When a (010)-oriented surface of Ta₂W₂C₃Si (#12) (4.6 Å thick) is calculated with HSE, the vacuum work function is 4.53 eV.
When a (100) film of intermetallic BaCaZn (thickness: approx. 14 Å, indexing: ordered cell) is calculated with HISS+SOC, the vacuum work function is 2.75 eV.
We ran GGA-PBEsol on a (110)-oriented surface of fluorite NpO₂ (3.8 Å thick) (remark: doubtful) and found that its vacuum work function is 3.22 eV.
When a (001)-oriented surface of intermetallic LaAuZn₂ (#63) (13.5 Å thick) is calculated with HSE, the vacuum work function is 3.82 eV.
We ran GGA-PBEsol on a (111)-oriented surface of intermetallic DyAl₃ (#221) (9.7 Å thick) and found that its vacuum work function is 3.78 eV.
When a (100)-oriented surface of hafnium niobium titanium carbide Hf₂Nb₃TiC₆ (#12) (4.8 Å thick) is calculated with r2SCAN+SOC, the vacuum work function is 3.58 eV.
We ran r2SCAN+D3(BJ) on a sheet of Ag₂BrCl₃ (#6) (number of layers: 2) (remark: doubtful) and found that its vacuum work function is 7.01 eV.
When a (100)-oriented surface of intermetallic Ta₅Au (#65) (5.1 Å thick) is calculated with MS-B86bl, the vacuum work function is 3.87 eV.
We ran HSE on a (100)-oriented surface of intermetallic CoAl₃ (#136) (6.2 Å thick) and found that its vacuum work function is 4.29 eV.
When a (101)-oriented surface of intermetallic GdAg₂ (#139) (13.7 Å thick) is calculated with HSE, the vacuum work function is 3.97 eV.
We ran r²SCAN on a (110) film of intermetallic AuAg₆Zn₂ (thickness: approx. 11 Å, indexing: ordered cell, substitution: Pd for outermost Ag) (remark: doubtful: the cells may differ in a second way, such as a distortion that only some of them made, so their differences needn't come from the stated change) and found that its vacuum work function is 4.63 eV.
When the (100) surface of Hf2ZrNbN4 (I-4m2) (4.5 Å film) is calculated with HSE, the vacuum work function is 2.51 eV.
When a (010)-oriented surface of uranium iron silicide UFeSi (#62) (7.7 Å thick) is calculated with SOGGA, the vacuum work function is 4.17 eV.
When a (112̄0)-oriented surface of intermetallic CoAl (#156) (6.7 Å thick) is calculated with GGA-PBEsol, the vacuum work function is 4.25 eV.
We ran r2SCAN+rVV10 on the (001) surface of YNi4Sn6 (I-42m) (4.6 Å film) and found that its vacuum work function is 4.46 eV.
We ran rVV10 on a sheet of Ca3Cu2O4Br2 (I4/mmm) (2 layers) (remark: doubtful) and found that its vacuum work function is 5.96 eV.
We ran GGA-PBEsol on a (100)-oriented surface of intermetallic YCuBi₂ (#129) (9.0 Å thick) and found that its vacuum work function is 3.94 eV.
We ran HSE on a (110) film of intermetallic Nb₂IrPd (ca. 8 Å thick, outermost niobium exchanged for vanadium) and found that its vacuum work function is 4.37 eV.
We ran DFT-LDA on a (110)-oriented surface of intermetallic Ta₄WMo (#123) (9.1 Å thick) and found that its vacuum work function is 4.90 eV.
When a (101̄1)-oriented surface of intermetallic Pt₂NiIn₄ (#166) (7.2 Å thick) is calculated with r²SCAN, the vacuum work function is 4.22 eV.
When a (100)-oriented surface of intermetallic BaPtNiAl₅ (#44) (8.2 Å thick) is calculated with GGA-PBEsol, the vacuum work function is 3.89 eV.
When the (110) surface of SnCoGe (F-43m) (14.5 Å film) is calculated with DFT-LDA, the vacuum work function is 4.79 eV.
We ran GGA-PBEsol on the (110) surface of TiFe2Ga (Fm-3m) (6.1 Å film) (remark: doubtful) and found that its vacuum work function is 4.69 eV.
When a (101̄0)-oriented surface of intermetallic BaIrRh₂In₄ (#166) (3.9 Å thick) is calculated with HSE, the vacuum work function is 3.69 eV.